Computed values

H2S adsorbed on a bare AlN(10-10) slab, coverage 1.08 per nm², reacted: split into SH (on Al) and H (on N), 1 S-H bond opened by r2SCAN+rVV10 -> shortest S(adsorbate)-Al(surface) bond length 2.24 angstrom, shortest H(adsorbate)-N(surface) bond length 1.02 angstrom
EtSH adsorbed on amorphous Al2O3 with 7.2 OH per nm², coverage 0.90 × 10¹⁴ cm⁻², molecular state by r2SCAN+rVV10 (remark: one small patch, and a learned potential made the glass; the surface is metastable, as it has a lower form) -> shortest S(adsorbate)-Al(surface) bond length 2.56 angstrom